Simulation summary

Q: What does HSE06 hybrid DFT give for a neutral vacant Pd site in PdSr<sub>3</sub> (Cmcm, No. 63) (24-atom supercell, Pd-rich conditions) (remark: doubtful: it includes the strain energy of another functional's geometry)?
A: The E<sub>f</sub> is 1.83 eV.

Q: What does HSE06 hybrid DFT give for Cd substituting for Mo in TaMoN (P4/nmm) (1 in 8)?
A: The ΔE<sub>sub</sub> is 3.31 eV.

Q: What does HSE06 hybrid DFT give for FeTi<sub>4</sub>(110) surface (I4/m, No. 87) (15.0 Å slab) (remark: doubtful: it includes the strain energy of another functional's geometry)?
A: The specific surface energy is 1.93 J m⁻².

Task: estimate the vdW-DF-cx result for the (11-20) surface of LuScO3 (P63/mmc) (7.0 Å film) (remark: doubtful: it includes the strain energy of another functional's geometry).
Answer: specific surface energy 1.53 J m⁻²

Q: What does SOGGA give for neutral C in an interstitial position in Mo<sub>8</sub>W<sub>2</sub>Nb (C2/m, No. 12) (calculated in a cell of 33 atoms)?
A: The average DOS within approximately ±0.4 eV of the Fermi level is 0.594 states/eV per atom.

Task: estimate the HSE06 hybrid DFT result for Zn<sub>4</sub>AgLa<sub>5</sub> (P4/mmm, No. 123).
Answer: average DOS within approximately ±0.2 eV of the Fermi level 0.824 states/eV per atom

Task: estimate the r2SCAN meta-GGA result for a neutral Mg-on-Zn antisite defect in ZnRh<sub>2</sub>Mg (P4/mmm, No. 123) (32-atom simulation cell, with respect to the elemental phases).
Answer: E<sub>f</sub> -0.03 eV

Task: estimate the GFN1-xTB (tight binding) result for Li incorporated on the Nb sublattice in NbS (P-3m1, No. 164) (substitution level 1/18).
Answer: average DOS within approximately ±0.4 eV of the Fermi level 1.450 states/eV per atom

Q: What does r²SCAN+D3(BJ) give for Cl incorporated on the S sublattice (site 4 of 5) in TaHf<sub>2</sub>S<sub>5</sub>Te (P3m1, No. 156) (substitution level 1/20)?
A: The a is 3.569 Å, the unit cell dimension c is 18.27 Å, the average of the 3 shortest interatomic distances from the doping site is 2.640 Å and the per-atom volume change ΔV/V<sub>0</sub> is -0.248 %.

Task: estimate the HSE06 hybrid DFT result for HgCdLi<sub>2</sub>Cs<sub>2</sub>Se<sub>4</sub> (C222, No. 21).
Answer: volume 29.1 Å3/atom

Q: What does MACE-MPA-0 (machine-learned potential) give for Ge substituting for Ga (site 2 of 4) in Ga4Al2P3Sb3 (P3m1) (1 in 12)?
A: The ΔE<sub>sub</sub> is 0.73 eV.

Task: estimate the HISS result for a neutral Ge-on-Sc antisite defect in ScGe<sub>3</sub> (Cmcm, No. 63) (calculated in a cell of 32 atoms).
Answer: average DOS within approximately ±0.4 eV of the Fermi level 0.284 states/eV per atom

Q: What does SCAN+rVV10 give for AuPd<sub>2</sub>Zr(100) surface (I4/mmm, No. 139) (6.0 Å slab)?
A: The average DOS within approximately ±0.2 eV of the Fermi level is 0.855 states/eV per atom.

Q: What does DFT (PBEsol) give for In<sub>3</sub>Cu<sub>2</sub>RhMg<sub>3</sub>(10-10) surface (P-62m, No. 189) (6.6 Å slab)?
A: The specific surface energy is 0.95 J m⁻².

Task: estimate the r2SCAN meta-GGA result for the (001) surface of VIr2Al8 (Immm) (16.6 Å film).
Answer: specific surface energy 2.13 J m⁻²

Q: What does BEEF-vdW give for K incorporated on the Ba sublattice (next to 2 Ag and 10 Ga) in Ga<sub>3</sub>AgBa<sub>2</sub> (Fmmm, No. 69) (substitution level 1/8)?
A: The average DOS within approximately ±0.4 eV of the Fermi level is 0.700 states/eV per atom.